Calculated properties

| Formula | Space group | System | Theory | Remark | Result |
|---|---|---|---|---|---|
| Sc2(SeO3)(SeO4)(TeO3) | P2_1/c, monoclinic | - | r2SCAN | - | mean vibrational wavenumber of the Sc sublattice 271 1/cm; mean vibrational wavenumber of the Te sublattice 191 1/cm; mean vibrational wavenumber of the Se sublattice 299 1/cm; mean vibrational wavenumber of the O sublattice 436 1/cm |
| Tb7CoI12 | R-3 | - | r2SCAN+rVV10 | - | vibrational free energy at 50 K 16 meV atom⁻¹; vibrational free energy at 100 K 7 meV atom⁻¹; vibrational free energy at 200 K -26 meV atom⁻¹; vibrational free energy at 298 K -70 meV atom⁻¹; vibrational free energy at 600 K -251 meV atom⁻¹; vibrational free energy at 1000 K -551 meV atom⁻¹ |
| actinium trichloride | P6_3/m, hexagonal | evaluated at temperature T = 600 K | r2SCAN+rVV10 | - | median mean free path of heat carriers 14 nm; median velocity of the phonons responsible for heat conduction 1.8 km s⁻¹; median lifetime of the phonons responsible for heat conduction 5.8 ps |
| Rb2MgTe2 | Ibam, orthorhombic | - | r2SCAN+rVV10 | - | 1D u_rms(Rb) at 298 K 0.177 angstrom; 1D u_rms(Mg) at 298 K 0.146 angstrom; 1D u_rms(Te) at 298 K 0.157 angstrom |
| Ag(C8H6ON4S)(PF6) | Cm, monoclinic | - | r2SCAN | - | RI for light linearly polarised in the direction θ = 17° (from z), φ = 0° (from x) 1.626; RI for light linearly polarised in the direction θ = 73° (from z), φ = 180° (from x) 1.776; refractive index n_b (E ∥ b) 1.861 |
| NaNbO3 | R3c | - | r2SCAN | signs depend on the cell's orientation | piezoelectric stress coefficient e15 4.24 C/m2; piezoelectric stress coefficient e22 2.75 C/m2; piezoelectric stress coefficient e31 0.82 C/m2; piezoelectric stress coefficient e33 3.01 C/m2 |
| ordered Ga0.5Al0.5BO3 | R-3, rhombohedral | - | r2SCAN | - | c_V(298 K) 0.672 J/(g K) |
| SrRuF6 | P-1, triclinic | - | r2SCAN | without LO-TO splitting | highest optical phonon frequency at Γ 620 1/cm |
| Sr2PdScO6 | P21/c | - | r2SCAN | - | root mean square displacement (RMSD) of Sr along the crystallographic a axis at 298 K 0.087 angstrom; root-mean-square displacement of strontium atoms along b at 298 K 0.092 angstrom; 298 K rms displacement ⟨u_c²⟩^(1/2) of strontium atoms 0.087 angstrom; root mean square displacement (RMSD) of Pd along the crystallographic a axis at 298 K 0.052 angstrom; root-mean-square displacement of palladium atoms along b at 298 K 0.053 angstrom; 298 K rms displacement ⟨u_c²⟩^(1/2) of palladium atoms 0.052 angstrom |
| m-lanthanum orthoniobate | - | conduction electrons | r2SCAN + spin-orbit coupling | - | absolute Seebeck coefficient S(T = 600 K) at doping level N = 1e+18 cm⁻³ -757 μV K⁻¹; absolute Seebeck coefficient S(T = 600 K) at doping level N = 1e+19 cm⁻³ -558 μV K⁻¹; absolute Seebeck coefficient S(T = 600 K) at doping level N = 1e+20 cm⁻³ -361 μV K⁻¹; absolute Seebeck coefficient S(T = 600 K) at doping level N = 1e+21 cm⁻³ -174 μV K⁻¹ |
| β-lead monoxide | Pbcm, orthorhombic | evaluated at temperature T = 300 K | r2SCAN+rVV10 | - | median speed of heat-carrying phonons along the lowest-κ direction 1.0 km s⁻¹; median relaxation time τ of the heat carriers in the most thermally resistive direction 58 ps |
| BaZrTeO6 | P-31c | at 300 K | r2SCAN | - | κ_L 3.9 W/mK; lattice thermal conductivity κ_l in the absence of isotopic disorder 4.0 W/mK; κ_lat (grain size 100 nm) 3.1 W/mK; thermal diffusivity due to phonons 2.0 mm²/s; volumetric heat capacity at constant volume 1.95 MJ/(m³ K); heat-capacity-weighted anharmonic phonon linewidth as a percentage of frequency 1.5 |
| C2H12ClNNa2O8P2 | P2_1/m, monoclinic | - | r2SCAN+rVV10 | - | 1D u_rms(Cl) at 0 K 0.064 angstrom |
| black elemental phosphorus | - | evaluated at temperature T = 600 K | r2SCAN+rVV10 | - | median mean free path of heat carriers 42 nm; median velocity of the phonons responsible for heat conduction 3.5 km s⁻¹; median lifetime of the phonons responsible for heat conduction 9.5 ps |
| Cu2ScGaO4 | P-3m1, trigonal | holes | r2SCAN + spin-orbit coupling | The undoped crystal's own electrons and holes change the coefficient by 10 μV/K or more up to 10¹⁸ per cm³ at 900 K, and the second set's often at heavier doping and lower temperature too. Those values hang on the gap, and on giving electrons and holes the same relaxation time. r2SCAN usually makes a gap too narrow. HSE06 gives these bands a gap of 2.50 eV | absolute Seebeck coefficient S(T = 300 K) at doping level N = 1e+18 cm⁻³ 804 μV K⁻¹; absolute Seebeck coefficient S(T = 300 K) at doping level N = 1e+19 cm⁻³ 605 μV K⁻¹; absolute Seebeck coefficient S(T = 300 K) at doping level N = 1e+20 cm⁻³ 407 μV K⁻¹; absolute Seebeck coefficient S(T = 300 K) at doping level N = 1e+21 cm⁻³ 210 μV K⁻¹ |
| rocksalt magnesium sulphide | - | - | r2SCAN | - | vibrational free energy at 50 K 42 meV atom⁻¹; vibrational free energy at 100 K 41 meV atom⁻¹; vibrational free energy at 200 K 29 meV atom⁻¹; vibrational free energy at 298 K 8 meV atom⁻¹; vibrational free energy at 600 K -99 meV atom⁻¹; vibrational free energy at 1000 K -299 meV atom⁻¹ |
| chalcopyrite TlCuSe2 | - | - | r2SCAN | - | total DOS at the Fermi energy calculated with SOC 0.016 per eV per atom |
| SrCo2Al9 | P6/mmm, hexagonal | - | r2SCAN | - | vibrational free energy at 50 K 46 meV atom⁻¹; vibrational free energy at 100 K 44 meV atom⁻¹; vibrational free energy at 200 K 32 meV atom⁻¹; vibrational free energy at 298 K 11 meV atom⁻¹; vibrational free energy at 600 K -93 meV atom⁻¹; vibrational free energy at 1000 K -291 meV atom⁻¹ |
| double perovskite NaBa2ReO6 | - | conduction electrons | HSE06 + spin-orbit coupling | - | absolute Seebeck coefficient S(T = 900 K) at doping level N = 1e+18 cm⁻³ -736 μV K⁻¹; absolute Seebeck coefficient S(T = 900 K) at doping level N = 1e+19 cm⁻³ -537 μV K⁻¹; absolute Seebeck coefficient S(T = 900 K) at doping level N = 1e+20 cm⁻³ -340 μV K⁻¹; absolute Seebeck coefficient S(T = 900 K) at doping level N = 1e+21 cm⁻³ -149 μV K⁻¹ |
| BaSrS2 | P4/nmm | at 600 K | r2SCAN+rVV10 | - | median mean free path of heat carriers 21 nm; median velocity of the phonons responsible for heat conduction 2.2 km s⁻¹; median lifetime of the phonons responsible for heat conduction 9.3 ps |
| Ca3GaN3 | P6_3/m, hexagonal | - | r2SCAN | - | mean vibrational wavenumber of the Ca sublattice 217 1/cm; mean vibrational wavenumber of the Ga sublattice 222 1/cm; mean vibrational wavenumber of the N sublattice 424 1/cm |
| YCrB4 | Pbam, orthorhombic | Y 3d XPS peak, reference: yttrium, in space group 194 | r2SCAN | - | binding energy relative to the Fermi level 155.31 eV; core-level shift (CLS) -0.49 eV; initial-state component of the XPS chemical shift -1.30 eV; final-state screening contribution to the chemical shift 0.81 eV |
| Sc5Ge4 | Pnma | - | PBEsol | - | rms Fermi velocity 0.20 ×10⁶ m/s; logarithmic average phonon frequency ω_log 14 meV; Allen–Dynes root-mean-square phonon frequency ω_2 19 meV; EPC constant λ × second moment of the phonon energy ⟨ω²⟩ 140 meV²; energy below which phonons contribute 50% of the EPC constant λ 15 meV; high-energy cut-off of the phonon spectrum 37 meV |
| ramsdellite titania | Pnma, orthorhombic | holes | HSE06 + spin-orbit coupling | - | absolute Seebeck coefficient S(T = 600 K) at doping level N = 1e+18 cm⁻³ 723 μV K⁻¹; absolute Seebeck coefficient S(T = 600 K) at doping level N = 1e+19 cm⁻³ 525 μV K⁻¹; absolute Seebeck coefficient S(T = 600 K) at doping level N = 1e+20 cm⁻³ 329 μV K⁻¹; absolute Seebeck coefficient S(T = 600 K) at doping level N = 1e+21 cm⁻³ 154 μV K⁻¹ |